Simulation summary

DFT (PBEsol) predicts that BrClIPbRb in Pmmm has a CBM effective mass of 0.15 m0. GLLB-SC gives quartz (O2Si) in P3221 (at a pressure of 16 GPa) a CBM effective mass of 0.49 m0. Experimentally, O2Si (amorphous) has an electron mass of 0.5 m_e (film, tunnelling effective mass, thermally grown thin oxide, Fowler-Nordheim tunnelling). PBE+D3(BJ) gives CdO4Sn2Zn in P4mm a CBM effective mass of 0.46 m0. DFT (r2SCAN) gives PtS4Ti in P2/m (remark: doubtful) a CBM effective mass of 0.44 m0. DFT (r2SCAN) predicts that C5Si in P3m1 (under biaxial strain of +0.75% in the (0001) plane) has a CBM effective mass of 0.42 m0. vdW-DF-cx predicts that AlN4ScY2 in Cmmm has a CBM effective mass of 0.20 m0. PBE+D3(BJ) gives Mg2O4Si in P-3m1 (under uniaxial strain of -1% in the [0001] direction) a CBM effective mass of 0.40 m0. DFT (r2SCAN) predicts that NbO6TaTl2 in P4/mmm (remark: doubtful: the gap is so narrow that the bands may be inverted) has a CBM effective mass of 0.44 m0. DFT-LDA gives Cd7S6Se in R3m a CBM effective mass of 0.08 m0. DFT (r2SCAN) predicts that Ba3O6W in R-3 (under biaxial strain of -0.8% in the (0001) plane) has a CBM effective mass of 1.04 m0. DFT (r2SCAN) gives Ba2O9SrTi3 in P3m1 a CBM effective mass of 1.38 m0. AM05 predicts that MgZn4O5 in Cm (+1% biaxial strain in the (100) plane) has a CBM effective mass of 0.19 m0. DFT-LDA predicts that Ge2O6Sn3Zn in P4mm has a CBM effective mass of 0.48 m0. DFT (PBE) gives GeHfO4 in P-3m1 (P3m1 chemical order, 38% hetero-pairs) a CBM effective mass of 0.44 m0. DFT (r2SCAN) predicts that SnGe3Te4 in Cm (-0.5% biaxial strain in the (001) plane) (remark: doubtful) has a CBM effective mass of 0.20 m0. vdW-DF-cx gives Hf2O8SiZr in I-4m2 (under biaxial strain of +0.75% in the (001) plane) a CBM effective mass of 0.59 m0. WC gives Al2BiLaO6 in I-42m a CBM effective mass of 0.30 m0. SCAN gives Al4SSeTe2 in P3m1 a CBM effective mass of 0.46 m0. LDA+U predicts that Sr2ZrTiO6 in Amm2 (at 2 GPa) (remark: doubtful) has a CBM effective mass of 2.75 m0. DFT (PBEsol) gives BaCaO8W2 in I-4 (at a pressure of 5 GPa) a CBM effective mass of 2.07 m0. DFT-LDA gives PtBrCl in Cc a CBM effective mass of 0.57 m0. DFT (PBEsol) predicts that K3NbO8 in I-42m (under biaxial strain of -1% in the (110) plane) has a CBM effective mass of 2.16 m0. DFT (PBEsol) predicts that O5Ta2 in Cmmm (under uniaxial strain of +1.5% in the [100] direction) (remark: doubtful) has a CBM effective mass of 0.39 m0. DFT (PBE) predicts that K4O6SbTa in P3 (remark: doubtful) has a CBM effective mass of 1.68 m0.